Simulation summary

Task: estimate the PET-OMAD-S (machine-learned potential) result for Pb6Se5Te (space group No. 12) (remark: without LO-TO splitting).
Answer: top optical phonon 128 cm-1

Task: estimate the r2SCAN result for MoW3 (space group No. 71) (with the lattice vectors of TaW3) (remark: without LO-TO splitting).
Answer: top optical phonon 242 cm-1

Q: What does r2SCAN give for AgTlSe2 (space group No. 166) (under biaxial strain of +2.4% in the (11-20) plane) (remark: without LO-TO splitting)?
A: The top optical phonon is 123 cm-1.

Q: What does r2SCAN give for Ta2TiSi2C5 (space group P3m1) (-3% biaxial strain in the (11-20) plane) (remark: without LO-TO splitting)?
A: The top optical phonon is 821 cm-1.